Simulation summary

Formula  Symmetry  System  Theory  Remark  Result
amorphous SiO2 surface model (OH coverage = 4.1 nm⁻²)  -  band of the bend of OH bonded to Si (one mode per cell) at the reacting site after the step O-H* + SiMe3Cl → O-SiMe2Cl* + CH4, slab model with a cell area of 1.5 nm²  rev-vdW-DF2  such values missed their lab check in r2SCAN+rVV10; one small patch, and a learned potential made the glass; the product may have lower forms  band position (harmonic approximation) 992 cm-1
gas-phase dissociation n-C3F7I⁺ → CF2ICF2 + CF3⁺  -  parent molecule: heptafluoro-1-iodopropane  ωB97M-V//ωB97X-D3(BJ)  not checked against measurements  ΔE of dissociation at 0 K 2.79 eV
Rh3/Rh(111)  -  lowest-energy geometry found, no chemical reaction with the support  RPBE  the same calculation in r2SCAN+rVV10 missed its lab check  Eb/n relative to isolated adatoms (positive = attractive) 0.46 eV; E_detach (one atom to an isolated adatom) 0.84 eV; excess energy per atom relative to the bulk metal 0.88 eV; per-atom atomization energy of the supported cluster, to free atoms and the bare surface 4.10 eV
the gas-phase ion-pair formation e⁻ + ZrMeF3 → ZrF3⁺ + CH3⁻ + e⁻  -  -  PBE0-D3(BJ)//ωB97X-D3(BJ)  not checked against measurements  thermodynamic threshold (T = 0 K) 11.08 eV
α-aluminum fluoride  R-3c, No. 167  C_Al, each chemical potential set to the energy per atom of the pure element  HSE06  not checked against measurements  ΔEf(q = -3) with the Fermi energy at the VBM 37.85 eV
monoclinic hafnium oxide  -  Rh_i, overall spin moment 1 μB when the defect charge is +4, 0 μB when it is +3  HISS  an unsure charge correction; such values missed their lab check  vertical emission energy for radiative electron capture at charge state +4 5.20 eV
the aqueous cleavage of the Hf-O bond of Hf(OH)3-OY(OH)2(H2O) (a cluster model of doped or mixed HfO2) by acid hydrolysis with H3O⁺  -  3 further explicit waters, etchant at 1 mol/L, hydrolysis  ωB97M-V/C-PCM//B3LYP-D4  this method missed its lab check; a structure keeps a stray imaginary mode; includes the metal's uptake of water; the metal may hold too few waters; forms with a further bridge, which can be much lower, were left out  Gibbs free energy of the product complex relative to the separated reactants at 25 °C -168.9 kJ/mol
beta-silicon nitride  -  Si_N-V_N pair, charge -1, spin 1/2, on the N site with 3 Si at a mean 1.74 Å and the N site with 3 Si at a mean 1.74 Å, about C1 symmetry, nucleus: N with 3 Si at 1.73 to 1.74 Å, 6.03 Å from the atom with the most spin  PBEsol on HSE06 geometries  this charge is never the stable one  a_iso(¹⁴N) 7.08 MHz; ¹⁴N anisotropic hyperfine constant b (A∥ = a + 2b) 0.74 MHz; ¹⁴N quadrupole coupling constant e²qQ/h -2.35 MHz; Voronoi spin population of the atom 0.016 electrons